DFT results

DFT (r2SCAN) gives TaBiCa₂O₆ in P2₁/m, #11 a m_h* along b of 0.46 mₑ, a hole mass 18° off the bc-plane normal of 0.50 mₑ and a hole effective mass at 18 degrees from the crystallographic c direction of 1.6 mₑ.